| Formula | Symmetry | Case | Functional | Remark | Result | experimental value |
|---|---|---|---|---|---|---|
| GeSb₂Se₂Te₂ | R3m, rhombohedral | two-dimensional (2D) nanosheet, 2L | rev-vdW-DF2 | doubtful | ionization energy 4.9 eV | - |
| VSe2 | P-3m1 | sheet, 1 layer | vdW-DF | - | DOS near E_F (about ±0.2 eV) 0.983 states/eV per atom | - |
| Si | Ia-3, cubic | (110) face, 4.7 Å thick hydrogen-passivated film | WC | - | conduction band minimum below the vacuum level 3.0 eV | - |
| γ-HMnO₂ | - | Zn dopant on a Mn site (Zn_{Mn}), with 12.5% zinc | PBEsol | not the ground state | net spin magnetic moment per cell 27 Bohr magnetons; maximum spin magnetic moment on a single atom 3.681 Bohr magnetons | - |
| Al₁₀MoW | P312, trigonal | Si dopant on an Al site (Si_{Al}) (site 5 of 5), 1-in-30 replacement | PBE | - | DOS near E_F (about ±0.4 eV) 0.208 states/eV per atom | - |
| zinc-blende ZnS | F-43m | (110) surface, 3.8 Å film | HSE06 | - | calculated lowest direct bandgap 3.988 eV | bulk ZnS (zincblende, F-43m): band gap 3.66 eV (300 K, direct) |
| AgPtRu₂ | P3m1, trigonal | Au dopant on a Ru site (Au_{Ru}) (site 5 of 6), with 16.7% gold | PBEsol+SOC | - | DOS near E_F (about ±0.4 eV) 0.760 states/eV per atom | - |
| NiPtSi₂ | P4mm, tetragonal | (110) face, film thickness 4.6 Å | PET-OMat-S (machine-learned potential) | doubtful: the cells may differ in a second way, such as a distortion that only some of them made, so their differences needn't come from the stated change | γ_surf 0.7 J/m² | - |
| AgYMg | P31m, trigonal | Sr dopant on an Y site (Sr_{Y}), 1-in-9 replacement | r2SCAN | - | lattice parameter a 7.644 Å; c lattice constant 4.246 Å; average nearest-neighbor distance at the 11-coordinate dopant site 3.367 Å; relative change in mean atomic volume 1.788 % | - |
| TiHfO₄ | I4₁/amd, tetragonal | (110) face, film thickness 4.8 Å | PBE | - | γ_surf 0.9 J/m² | - |
| SnSi3 | P2/m | (100) surface, 11.4 Å film, hydrogen-capped | r2SCAN | - | calculated VBM–CBM gap 0.7 eV | - |
| Ti₃GeO₈ | Immm, orthorhombic | - | PBE | doubtful: the cell and its end members may not have kept one structure | ΔH_mix relative to GeO₂ (P42/mnm) and TiO₂ (P42/mnm) 18.61 meV atom⁻¹ | - |
| Si₃C | Imm2, orthorhombic | - | Tersoff (force field) | - | bulk elastic modulus 145 GPa | - |
| CoGe | Pm-3m | - | PBEsol | - | DOS near E_F (about ±0.2 eV) 0.794 states/eV per atom; near-E_F spin polarization -47.49 %; maximum spin magnetic moment on a single atom 0.695 Bohr magnetons | - |
| HfAl₂O₅ | Cmcm, orthorhombic | - | r2SCAN | doubtful | electron effective mass m* 0.44 m_0 | - |
| beta-NaFeO2-type InLiSe₂ | - | (010) face, film thickness 12.6 Å | r2SCAN | - | conduction band minimum below the vacuum level 4.0 eV | - |